Calculated properties

Within harmonic transition-state theory on rev-vdW-DF2, the reaction SiCl* + H* → HCl* + Si* on Ru(0001) (remark: this method missed its lab check on barriers; probably too high; only an estimate, as no saddle converged) is found to have a log10 k_fwd (s⁻¹ per site, unit coverages) at 200 °C of -6.6, a log10 k_fwd (s⁻¹ per site, unit coverages) at 300 °C of -2.8, a log10 k_fwd (s⁻¹ per site, unit coverages) at 400 °C of -0.1 and a log10 of the reverse rate constant in s⁻¹ at 300 °C, per site at unit coverages of 10.6. the reaction HCOOH* → COOH* + H* on Rh(111) precovered with 6.0 CO per nm² (1.01 nm² cell) was studied in harmonic transition-state theory on RPBE//rev-vdW-DF2, where its 200 °C forward rate constant, log10(k/s⁻¹) equals 4.6, its 300 °C forward rate constant, log10(k/s⁻¹) equals 5.8, its 400 °C forward rate constant, log10(k/s⁻¹) equals 6.7 and its log10 of the reverse rate constant in s⁻¹ at 300 °C, per site at unit coverages equals 4.5. the surface reaction CH3NCH2_ads → CH3NCH_ads + H_ads on single-crystal Co(0001) was studied in harmonic transition-state theory on optB88-vdW//rev-vdW-DF2 (remark: the same calculation in rev-vdW-DF2 missed its lab check on barriers), where its 200 °C forward rate constant, log10(k/s⁻¹) equals 12.0, its 300 °C forward rate constant, log10(k/s⁻¹) equals 12.2, its 400 °C forward rate constant, log10(k/s⁻¹) equals 12.4, its log10 of the reverse rate constant in s⁻¹ at 300 °C, per site at unit coverages equals 7.9 and its log10 of the reactive sticking coefficient at 300 °C equals 0.0. the reaction MoO(acac)2* → MoO(acac)* + acac* on Mo(321) (acac: acetylacetonate) was studied in harmonic transition-state theory on r²SCAN+rVV10//rev-vdW-DF2 (remark: the same calculation in rev-vdW-DF2 missed its lab check on barriers), where its 200 °C forward rate constant, log10(k/s⁻¹) equals 5.7, its 300 °C forward rate constant, log10(k/s⁻¹) equals 7.0, its 400 °C forward rate constant, log10(k/s⁻¹) equals 7.9 and its log10 of the reverse rate constant in s⁻¹ at 300 °C, per site at unit coverages equals -5.8. the reaction Ni(cyclo[C(CHCH3)CHCHCHCH])(EtCp)* → Ni(EtCp)* + cyclo[C(CHCH3)CHCHCHCH]* on Al/Ni-terminated NiAl(110) was studied in harmonic transition-state theory on RPBE//rev-vdW-DF2 (remark: no saddle, as the path falls straight to the products), where its 200 °C forward rate constant, log10(k/s⁻¹) equals 11.7, its 300 °C forward rate constant, log10(k/s⁻¹) equals 12.0, its 400 °C forward rate constant, log10(k/s⁻¹) equals 12.2 and its log10 of the reverse rate constant in s⁻¹ at 300 °C, per site at unit coverages equals -0.4. the reaction of adsorbed cyclo[CCH(O)CHCH2CHCH] with adsorbed O to adsorbed cyclo[CCH(O)CHCHCHCH] and OH on Ir(211) was studied in harmonic transition-state theory on optB88-vdW//rev-vdW-DF2 (remark: the same calculation in rev-vdW-DF2 missed its lab check on barriers), where its log10 k_fwd (s⁻¹ per site, unit coverages) at 200 °C equals 0.0, its log10 k_fwd (s⁻¹ per site, unit coverages) at 300 °C equals 2.3, its log10 k_fwd (s⁻¹ per site, unit coverages) at 400 °C equals 4.0 and its log10 of the reverse rate constant in s⁻¹ at 300 °C, per site at unit coverages equals 1.1. Al(N(CH3)2)2* + TiI4* → Al(N(CH3)2)2I* + TiI3* on the Al-terminated Al3Ti(110) surface was studied in harmonic transition-state theory on r²SCAN+rVV10//rev-vdW-DF2 (remark: the same calculation in rev-vdW-DF2 missed its lab check on barriers; may include the slab's own magnetism; the saddle is only one stage's, and another may be higher; DFT didn't follow the whole path), where its log10 k_fwd (s⁻¹ per site, unit coverages) at 200 °C equals 9.3, its log10 k_fwd (s⁻¹ per site, unit coverages) at 300 °C equals 9.7, its log10 k_fwd (s⁻¹ per site, unit coverages) at 400 °C equals 10.1 and its log10 of the reverse rate constant in s⁻¹ at 300 °C, per site at unit coverages equals 8.1. Within harmonic transition-state theory on RPBE//rev-vdW-DF2, RuF5* + AlCl3* -> AlCl3F* + RuF4* on Al-terminated RuAl (100) is found to have a log10 k_fwd (s⁻¹ per site, unit coverages) at 200 °C of 6.2, a log10 k_fwd (s⁻¹ per site, unit coverages) at 300 °C of 7.4, a log10 k_fwd (s⁻¹ per site, unit coverages) at 400 °C of 8.3 and a log10 of the reverse rate constant in s⁻¹ at 300 °C, per site at unit coverages of -9.4. Within harmonic transition-state theory on optB88-vdW//rev-vdW-DF2, SiI2CH3* → CH3* + SiI2* on the Si-terminated (10-11) surface of hexagonal MoSi2 (remark: the same calculation in rev-vdW-DF2 missed its lab check on barriers; the surface itself rearranges) is found to have a 200 °C forward rate constant, log10(k/s⁻¹) of -5.6, a 300 °C forward rate constant, log10(k/s⁻¹) of -2.3, a 400 °C forward rate constant, log10(k/s⁻¹) of 0.1 and a log10 of the reverse rate constant in s⁻¹ at 300 °C, per site at unit coverages of -5.4. SiBrCl2* → SiCl2* + Br* on C49 TiSi2(021) (Si-terminated, a < c < b setting) was studied in harmonic transition-state theory on optB88-vdW//rev-vdW-DF2 (remark: the same calculation in rev-vdW-DF2 missed its lab check on barriers), where its 200 °C forward rate constant, log10(k/s⁻¹) equals 7.6, its 300 °C forward rate constant, log10(k/s⁻¹) equals 8.6, its 400 °C forward rate constant, log10(k/s⁻¹) equals 9.3 and its log10 of the reverse rate constant in s⁻¹ at 300 °C, per site at unit coverages equals 3.3. CH3C(CH)O* → CH3CCH* + O* on N/Ti-terminated TiN(100) was studied in harmonic transition-state theory on r²SCAN+rVV10//rev-vdW-DF2 (remark: the same calculation in rev-vdW-DF2 missed its lab check on barriers), where its 200 °C forward rate constant, log10(k/s⁻¹) equals -3.3, its 300 °C forward rate constant, log10(k/s⁻¹) equals -0.2, its 400 °C forward rate constant, log10(k/s⁻¹) equals 2.0 and its log10 of the reverse rate constant in s⁻¹ at 300 °C, per site at unit coverages equals 8.8. CH3CH* dissociation to CH2CH* + H* on Si-terminated PtSi(011) (cell axes ordered b < a < c) was studied in harmonic transition-state theory on optB88-vdW//rev-vdW-DF2 (remark: the same calculation in rev-vdW-DF2 missed its lab check on barriers), where its 200 °C forward rate constant, log10(k/s⁻¹) equals 9.8, its 300 °C forward rate constant, log10(k/s⁻¹) equals 10.4, its 400 °C forward rate constant, log10(k/s⁻¹) equals 10.7 and its log10 of the reverse rate constant in s⁻¹ at 300 °C, per site at unit coverages equals 3.9. Within harmonic transition-state theory on RPBE//rev-vdW-DF2, the reaction H2* → 2 H* on Si-terminated CoSi2(111) precovered with 16.1 Si per nm² (slab area 1.12 × 10⁻¹⁴ cm² per cell) is found to have a 200 °C forward rate constant, log10(k/s⁻¹) of 0.9, a 300 °C forward rate constant, log10(k/s⁻¹) of 2.3, a 400 °C forward rate constant, log10(k/s⁻¹) of 3.3, a log10 of the reverse rate constant in s⁻¹ at 300 °C, per site at unit coverages of 0.7 and a log10 of the reactive sticking coefficient at 300 °C of -9.4. the reaction SiHF* → SiF* + H* on Si-terminated Mo3Si(110) was studied in harmonic transition-state theory on rev-vdW-DF2 (remark: this method missed its lab check on barriers), where its 200 °C forward rate constant, log10(k/s⁻¹) equals 10.3, its 300 °C forward rate constant, log10(k/s⁻¹) equals 10.9 and its 400 °C forward rate constant, log10(k/s⁻¹) equals 11.3. Within harmonic transition-state theory on r²SCAN+rVV10//rev-vdW-DF2, the reaction CNH2* → NH2* + C* on Ni/Si-terminated NiSi(111) (remark: the same calculation in rev-vdW-DF2 missed its lab check on barriers) is found to have a 200 °C forward rate constant, log10(k/s⁻¹) of 4.7, a 300 °C forward rate constant, log10(k/s⁻¹) of 6.3 and a 400 °C forward rate constant, log10(k/s⁻¹) of 7.5. the reaction cyclo[CH(SiH)CHCHCHCH]* → (Cp)* + SiH* on Co/Si-terminated CoSi(100) was studied in harmonic transition-state theory on rev-vdW-DF2 (remark: this method missed its lab check on barriers), where its 200 °C forward rate constant, log10(k/s⁻¹) equals 5.7, its 300 °C forward rate constant, log10(k/s⁻¹) equals 7.2, its 400 °C forward rate constant, log10(k/s⁻¹) equals 8.3 and its log10 of the reverse rate constant in s⁻¹ at 300 °C, per site at unit coverages equals 8.6.